DFT results

Ta<sub>3</sub>W<sub>2</sub>Mo (P4/mmm) by DFT-r2SCAN -> lowest q = 0 optical phonon frequency ν<sub>opt</sub> (minus sign if imaginary) 64.79 cm⁻¹
CsIn<sub>4</sub>I<sub>5</sub> (I4/m) by DFT-PBEsol -> lowest q = 0 optical phonon frequency ν<sub>opt</sub> (minus sign if imaginary) 12.25 cm⁻¹, ⟨ε<sub>∞</sub>⟩ 6.515, n<sub>∞</sub> (orientational average) 2.552
Ga<sub>2</sub>Al<sub>2</sub>P<sub>3</sub>Sb (R3m) by DFT-HSE06 -> V/N 22.5 Å^3/atom
B2 IrAl, ε_[001] = -1.5%, uniaxial by PET-OMat-S (machine-learned potential) -> V/N 13.6 Å^3/atom
Cs3Li3Bi2 (R-3m) by WC (remark: without LO-TO splitting) -> highest phonon wavenumber at q = 0 (without LO–TO splitting) 426 cm⁻¹
NaAu<sub>3</sub>ZrSe<sub>4</sub> (P-43m) by DFT-PBEsol (remark: without LO-TO splitting) -> highest phonon wavenumber at q = 0 (without LO–TO splitting) 273 cm⁻¹
RbHgBiCl6 (P312) by MS-PBEl -> effective mass of electrons 1.50 m_0
CdGaSn<sub>2</sub> (P4/mmm) by HISS (remark: doubtful) -> density of states N(E) averaged over approximately E<sub>F</sub> ± 0.2 eV 0.380 states/eV per atom, average Fermi velocity 11.31 10⁵ m/s
indium(III) oxide (In<sub>2</sub>O<sub>3</sub>) (C2/m), in the Y<sub>2</sub>O<sub>3</sub> lattice by DFT-r2SCAN (remark: doubtful) -> ⟨ε<sub>∞</sub>⟩ 5.592, n<sub>∞</sub> (orientational average) 2.365 [experimental value: unstrained In2O3 (Ia-3): electronic permittivity 4.5, refractive index 1.95 (at 1250 nm)]
SrMgS<sub>2</sub>O<sub>8</sub> (R-3), (0001) in-plane biaxial strain of +3%, no out-of-plane cell relaxation by DFT-HSE06 -> theoretical minimum direct energy gap 7.733 eV, total energy per atom referenced to zero strain 9.589 meV per atom, average in-plane stress (tensile positive) 3.956 GPa
MgCdSTe (P3m1), ε_[0001] = -0.5%, uniaxial by optPBE-vdW -> lowest q = 0 optical phonon frequency ν<sub>opt</sub> (minus sign if imaginary) 39.37 cm⁻¹
WCl6 (R-3), at 2 GPa by HSE06+D3 -> theoretical minimum direct energy gap 2.561 eV
silicon disulfide (SiS<sub>2</sub>) (P3<sub>2</sub>21), under an applied pressure of 4.5 GPa by DFT-r2SCAN -> a 5.538 angstrom, length of lattice vector c 6.667 angstrom, mass per unit volume 2.594 g cm⁻³, average nearest-neighbor distance ⟨d<sub>NN</sub>⟩ 2.122 angstrom, minimum first-shell coordination distance d<sub>min</sub> of S 2.122 angstrom, d<sub>max</sub> from S to its first coordination shell 2.124 angstrom [experimental value: SiS2 (orthorhombic, Ibam) at ambient pressure: density 2.04 g/cm³]
BaZnTiSe4 (P4/nbm) by DFT (LDA) -> V/N 27.2 Å^3/atom
HgN<sub>2</sub> (C2/m) by DFT-PBEsol -> m<sub>h</sub>* (harmonic average over directions) 0.444 m_0
MgTi2O4 (Fd-3m), +1% biaxial strain in the (110) plane by DFT-r2SCAN -> lowest q = 0 optical phonon frequency ν<sub>opt</sub> (minus sign if imaginary) 182.1 cm⁻¹